Calculations on RuF₅(ads) → RuF₄(ads) + F(ads) on Ru(0001) at a Zn precoverage of 15.7 nm⁻² (in-plane cell area 1.02 nm²) with optB88-vdW//rev-vdW-DF2 (remark: the same calculation in rev-vdW-DF2 missed its lab check on clean surfaces' barriers; an adsorbed state may be short-lived; it may split as it lands) yield an E_a from the adsorbed reactant of 0.18 eV.
Calculations on Ni deposition on the (111) face of Ni via thermal ALD half-cycles of Ni(acac)2 and HCHO (doses: 10 Pa for 2 s then 100 Pa for 10 s, with 5 s purges, acac: acetylacetonate) with a mean-field microkinetic model on rev-vdW-DF2 (worse than guessing on published processes) (remark: this model missed its lab check; may miss an oxide, with no Hubbard U; the model has no sink for the precursor's carbon, so any that stays limits growth; no growth of Ni, with solid C favoured; that may be false, as this functional puts deposition too far uphill) yield a net Ni GPC at 100 °C of 0.00 atoms/nm² and a net Ni GPC at 200 °C of 0.025 atoms/nm².
With hybrid DFT (HSE06), we obtain for O vacancy in the vicinity of the a-SiO₂/a-La₂O₃ interface (layer: amorphous La₂O₃, distance from interface 2: 4.9 Å, bonded atoms: 4 La) (remark: one site in one model; this method missed its lab check) an isotropic 139La hyperfine splitting constant of the atom bearing the most spin density, in the +1 charge state of 443.7 MHz.
Calculations on a Ru(Al) center in cubic Al₈SbAs₇ (F-43m) (ordered alloy, 16e site, first shell of 3 As and 1 Sb atoms, mean neighbour distance 2.49 Å) with DD-RSH-CAM yield a maximum stable charge state of 1 e and a q_min (lowest stable charge state) of -1 e.
With harmonic transition-state theory on rev-vdW-DF2, we obtain for dissociation of adsorbed CH₂NC into adsorbed CH₂ and CN on Si/Ti-terminated C54-TiSi₂(131) (axis setting a < b < c) (remark: this method missed its lab check on barriers) a log₁₀ of the forward rate constant k_f (s⁻¹) at 200 °C of 2.7, a log₁₀ of the forward rate constant k_f (s⁻¹) at 300 °C of 4.4, a log₁₀ of the forward rate constant k_f (s⁻¹) at 400 °C of 5.7 and a 300 °C reverse rate constant per site at unit coverages, log10(k/s⁻¹) of -3.0.
With rev-vdW-DF2, we obtain for H₂O* + Cl* ⟶ HCl* + OH* on the Al-terminated (110) slab of ZrAl₃ in the D0₂₃ structure (remark: this method missed its lab check) an activation energy E_a (reference: reactants adsorbed separately) of 0.74 eV.
Calculations on iron diffusion by exchange with a vacancy in cubic purple plague (Fm-3m) (at an Al lattice site with a paired Al vacancy, rich limits bounded by the pure elements or by spontaneously forming vacancies, no competing compounds included) with PBEsol on r2SCAN geometries (remark: the same calculation in r2SCAN missed its lab check; a lower path may be missing; diffusion in real samples may be far faster) yield a diffusion activation energy at the equilibrium vacancy concentration under Au-rich conditions of 2.06 eV and a diffusion activation energy at the equilibrium vacancy concentration under Al-rich conditions of 2.74 eV.
Calculations on an O atom (bonded to 2 Si at 1.60 to 1.63 Å with an angle of 158°; 3.5 Å from the defect's centre; 1.0 Å into the Si from the interface) at a Si dangling bond (backed by three Si, a model of the Pb1 centre) with added O (charge 0; spin moment 1 μB; 0.6 Å into the Si from the interface) in a stack of SiO₂ on (001)-oriented Si with HSE06 ΔSCF (remark: atoms' shifts narrowly missed their lab check; one small model of the interface; the mean of any spin-split line; the defect has rebonded away from its first site; includes this model's interface dipole) yield a ΔE_B(O 1s) referenced to the average line position inside the a-SiO₂ layer without the defect of -1.51 eV.